At the RPBE on rescaled r2SCAN geometries level, brittle cleavage along a (100) sheet of P solutes occupying Mo lattice sites in cubic molybdenum (Im-3m) (2.52 P atoms/nm² (1 per 4 primitive surface cells), charge-neutral supercell, cleaved between atomic layers 1.58 Å apart) (remark: not checked against measurements; may be of another magnetic state) shows a change in rigid work of separation per P atom relative to the pure crystal of -2.09 eV, a rigid-block cohesive strength estimated at the separation of maximum traction in r2SCAN of 34.3 GPa and a relative shift of the maximum traction from the pure-crystal value, estimated at the opening of maximum traction in r2SCAN of -7.8 %.